a-Ga-Zn-O (cation ratio Ga:Zn = 5:1), 12 O atoms (those within 4 Å of the defect) at an O vacancy (charge +2; the missing O was bonded to 3 Ga; nearest metals Ga at 2.2 Å, Ga at 2.3 Å, Ga at 2.4 Å, Ga at 2.9 Å and Ga at 3.3 Å); r2SCAN (remark: not checked against measurements; a learned potential made the glass; without the cell's charged background, about 0.2 eV higher per unit of positive charge); mean initial-state O 1s binding-energy shift (relative to the same atoms without the defect): 0.43 eV
monoclinic HfO$_2$, sulfur–scandium defect pair (S$_\text{O}$–Sc$_\text{Hf}$), charge 0, spin 1/2, on the O site with 3 Hf at a mean 2.08 Å, about C1 symmetry, nucleus: Hf with 6 O at 2.04 to 2.21 Å and 1 S at 2.85 Å, 2.85 Å from the atom with the most spin; HSE06 (remark: this charge is never the stable one; the isotropic part lacks core polarization); principal ¹⁷⁷Hf hyperfine value (smallest in size): 4.57 MHz; principal ¹⁷⁷Hf hyperfine value (middle in size): 4.84 MHz; principal ¹⁷⁷Hf hyperfine value (largest in size): 13.3 MHz
amorphous 2:3:1 indium-gallium-zinc oxide, O atom (bonded to 1 In and 2 Ga at 1.82 to 2.27 Å), quenched structure 6, no defects; LAK on r²SCAN geometries (remark: such values missed their lab check; a learned potential made the glass); quadrupole coupling C_Q of ¹⁷O: -4.05 MHz
4H-SiC(0001), with one OH on each top Si atom, recoil ejection of Si(OH) from the surface, T = 0 K, supercell area 0.98 nm², outward normal recoil of the whole Si(OH) species, with its Si atom 2.06 Å deeper than the topmost atom and 3 Si–C bonds to the surface; r2SCAN (remark: not checked against measurements); frozen-atom removal energy (to take neutral Si(OH) far away with every atom frozen): 10.14 eV
O vacancy plus N close to the interface between monoclinic-phase HfO$_2$(001) and amorphous SiO$_2$, 0.8 Å from interface 2, on the monoclinic HfO$_2$ side; r2SCAN (remark: one site in one model; one charge is only metastable; the passivant doesn't stay bonded at the defect; includes a wider rearrangement of the stack; the same calculation in HSE06 missed its lab check); transition level above valence band of monoclinic HfO2 (+5/+4): -0.25 eV
TaN (P$\bar{6}$m2), unsupported (0001) film with a thickness of 1.3 nm, made, thickness 9 atomic layers, two Ta-terminated surfaces, plus an ordered top-side H adlayer, areal density 6.7 at./nm², T = 300 K, I ∥ [11$\bar{2}$0]; PBEsol on rescaled r²SCAN geometries (remark: not checked against measurements; a slightly lower magnetic state may exist; for the clean film: functionals differ widely on its moments); ratio to the clean film's ballistic conductance (along the same crystal direction): 0.624
F-modified Al(111) (4.8 F nm⁻² added to the bare surface), recoil ejection of AlF from the surface, AlF kicked as a unit along the outward surface normal, shared ligands included, bound by 8 Al-Al and 1 F-Al bonds, Al 4.36 Å below the topmost atom, 0.83 nm² supercell, T = 0 K, one 5.486 eV recoil trajectory; r²SCAN molecular dynamics; force pulling the AlF back (at 154.19 fs): 0.14 eV/Å; force pulling the AlF back (at 190.15 fs): 0.18 eV/Å; force pulling the AlF back (at 229.38 fs): 0.25 eV/Å; force pulling the AlF back (at 275.14 fs): 0.02 eV/Å
amorphous In-Zn oxide (In:Zn = 1:5), O atom (neighbours Zn at 1.99 Å (which has 4 O), Zn at 2.02 Å (4 O), Zn at 2.02 Å (4 O), In at 2.21 Å (5 O); 2.44 Å from the defect) at an O vacancy (charge +2; the missing O was bonded to 2 In and 2 Zn; nearest metals Zn at 2.0 Å, In at 2.4 Å, Zn at 2.6 Å, In at 2.9 Å and Zn at 3.3 Å), 1 eV broadening, energy scale calibrated to ZnO's measured peak; r²SCAN with a full core hole (remark: not checked against measurements; a learned potential made the glass); peak cross-section of the O K-edge absorption (1st of 4 peaks): 0.68 Mb; peak cross-section of the O K-edge absorption (2nd of 4 peaks): 0.81 Mb; peak cross-section of the O K-edge absorption (3rd of 4 peaks): 0.72 Mb; peak cross-section of the O K-edge absorption (4th of 4 peaks): 0.44 Mb
low quartz (SiO$_2$), nitrogen–lithium defect pair (N$_\text{O}$–Li$_\text{i}$), charge +1, spin 1/2, about C1 symmetry, nucleus: O with 2 Si at 1.59 to 1.62 Å, 2.75 Å from the atom with the most spin; PBEsol on HSE06 geometries; isotropic ¹⁷O hyperfine coupling a: 0.54 MHz; axial ¹⁷O hyperfine coupling b (A∥ = a + 2b): -7.12 MHz; quadrupole coupling eQVzz/h of ¹⁷O: -4.84 MHz; net spin on the atom (in its Voronoi cell): 0.040 electrons
H at an interstitial site in amorphous In-Ge oxide (In:Ge = 5:1 at. ratio); HSE06 (remark: a learned potential made the glass; not checked against measurements; the RPA puts such levels lower in energy; some of its traps are shallow in r2SCAN, and may ionise in a larger cell); standard deviation over sites of the transition level (+1/-1): 0.18 eV; standard deviation over sites of the transition level (+1/-1, after any downhill hop at each charge): 0.18 eV
rock-salt TaC, vacancy-mediated zirconium diffusion on the tantalum sublattice, path: the lowest for long-range travel; RPBE (remark: not checked against measurements); migration barrier: 5.21 eV
amorphous Ga-Zn oxide (Ga:Zn = 1:2), Zn atom (bonded to 4 O; 2.60 Å from the defect) at interstitial H (charge -1; as a hydroxyl; nearest metals Zn at 2.2 Å, Zn at 2.4 Å, Zn at 2.5 Å, Zn at 2.6 Å and Zn at 2.7 Å); r2SCAN (remark: such values missed their lab check; a learned potential made the glass; metals trap two of the electrons, and in HSE06 such forms are almost never as stable as charge +1; includes a lasting rearrangement of the glass); quadrupole coupling C_Q of ⁶⁷Zn: 35.8 MHz; field-gradient asymmetry η: 0.29
AlRu (Pm$\bar{3}$m), random distribution of F on the Ru sublattice, c = 11.8/100 per lattice site, or 24% relative to Ru sites only, static ions, directional average; LDA + Kubo-Greenwood on PBEsol geometries (remark: the lattice partly rebuilt itself on relaxing); residual resistivity: 146 μΩ cm; residual resistivity per defect concentration: 12 μΩ cm per % of sites
hydroxylated monoclinic ZrO2(001), with 7.5 bridging OH per nm², N atom (in C12H29N3Ta; bonded to 2 C and Ta, and to Zr of the surface) of the adsorbed product of the step O-H* + Ta(NtBu)(NEt2)3 → O-Ta(NtBu)(NEt2)2* + HNEt2, coverage 0.93 per nm²; r²SCAN on r²SCAN+rVV10 geometries (remark: the product may have lower forms); Bader charge of N (ground state): -1.27 e; Bader charge of N (with the core hole, counting its charge): -1.19 e; adsorbate's gain of Bader electrons with the core hole (which overstates the charge transfer): 0.21
interstitial hydrogen near the interfaces of SiO$_2$ with the two polar faces of 4H-SiC (model 3), 4.9 Å into 4H-SiC from interface 1, Si face (0001) of 4H-SiC against SiO$_2$, bonded to 1 C + 1 Si at charge +1 and to 3 Si at charge -1; HISS (remark: one site in one model; the same calculation in HSE06 missed its lab check); effective correlation energy U (charge 0): -1.31 eV
near-interfacial oxygen vacancy in the HfO$_2$/GaAs(110) system, a-HfO$_2$, 2.0 Å from interface 1 = upper GaAs(110) surface in contact with HfO$_2$, 3×Hf coordination; TASK (remark: one site in one model; the glass itself may hold the carrier; the same calculation in HSE06 missed its lab check); transition level above valence band of GaAs (0/-2): 1.19 eV